Simulation summary

CsClF6 (space group R-3m) by AM05 => heat of formation -1.36 eV per atom
Ta3NiGe2Si2 (space group Pmm2) by MACE-MPA-0 (machine-learned potential) (remark: doubtful: it relaxed to a cell whose proportions differ from the given one's by over 8%) => heat of formation -0.19 eV per atom
Ni2FeTaO6 (space group R3) by LAK (remark: doubtful: it includes the strain energy of another functional's geometry) => heat of formation -2.18 eV per atom
Bi3S4 (space group C2/m) by r²SCAN+rVV10 => heat of formation -0.37 eV per atom
Cd6S5Se (space group P31m) by DFT-HSE06 (remark: doubtful: it includes the strain energy of another functional's geometry) => heat of formation -0.74 eV per atom
HfMnAu6 (space group C2/m) by DFT (LDA) (remark: doubtful: it includes the strain energy of another functional's geometry) => heat of formation -0.21 eV per atom
InHCl2 (space group P21/m) by rev-vdW-DF2 => heat of formation -0.74 eV per atom
Cd6S2Se3Te (space group Pm) by rSCAN (remark: doubtful: it includes the strain energy of another functional's geometry) => heat of formation -0.72 eV per atom